{"compound": "Sn₄HfS₄Se₆", "space_group": "P3m1", "method": "DFT (LDA)", "m_h* (harmonic average over directions) [mₑ]": 0.548}
{"compound": "Ag₄CuCl₅", "space_group": "R3m", "method": "AM05", "m_h* (harmonic average over directions) [mₑ]": 1.431}
{"compound": "silicon tetrachloride", "space_group": "I4̄3m", "system": "at 0.5 GPa", "method": "DFT (LDA)", "m_h* (harmonic average over directions) [mₑ]": 1.519}
{"compound": "bismuth niobate", "space_group": "Cmc2₁", "system": "+1% uniaxial strain along [100]", "method": "DFT-r2SCAN", "m_h* (harmonic average over directions) [mₑ]": 1.432, "energy difference ΔE with respect to the unstrained lattice [meV per atom]": 1.199, "uniaxial stress (+ tensile, − compressive) [GPa]": 2.876}
{"compound": "Pb₃BeSSe₃", "space_group": "Cm", "method": "DFT-r2SCAN", "m_h* (harmonic average over directions) [mₑ]": 0.773, "polycrystalline shear modulus in the Voigt-Reuss-Hill approximation [GPa]": 12.41, "E_Hill [GPa]": 32.27, "Poisson's ratio (Hill)": 0.299, "polycrystalline longitudinal elastic wave velocity v_l [km s⁻¹]": 2.542}
{"compound": "HP3-silicon disulfide", "system": "at 6 GPa", "method": "DFT (LDA)", "m_h* (harmonic average over directions) [mₑ]": 0.926}
{"compound": "dicyanogen", "space_group": "Pbca", "method": "r2SCAN+D3(BJ)", "m_h* (harmonic average over directions) [mₑ]": 2.854}
{"compound": "InGa₃B₄Se₈", "space_group": "P3m1", "method": "r2SCAN+D3(BJ)", "m_h* (harmonic average over directions) [mₑ]": 0.440}
{"compound": "NaF₅", "space_group": "I4₁/amd", "method": "optB88-vdW", "m_h* (harmonic average over directions) [mₑ]": 0.673}
{"compound": "TlH2N", "space_group": "P21/m", "system": "+1% biaxial strain in the (001) plane", "method": "r2SCAN+rVV10", "remark": "doubtful: a label or description may not fit the structure that was computed", "m_h* (harmonic average over directions) [mₑ]": 0.762, "energy difference ΔE with respect to the unstrained lattice [meV per atom]": 0.044, "average in-plane normal stress (+ tensile, − compressive) [GPa]": 0.323}
{"compound": "chalcopyrite copper aluminum ditelluride", "system": "-2.25% uniaxial strain along [001], other dimensions held", "method": "GLLB-SC", "m_h* (harmonic average over directions) [mₑ]": 0.318}
{"compound": "lime (CaO)", "system": "-3.6% biaxial strain in the (110) plane", "method": "DFT-PBEsol", "m_h* (harmonic average over directions) [mₑ]": 0.814, "energy difference ΔE with respect to the unstrained lattice [meV per atom]": 29.91, "average in-plane normal stress (+ tensile, − compressive) [GPa]": -10.01}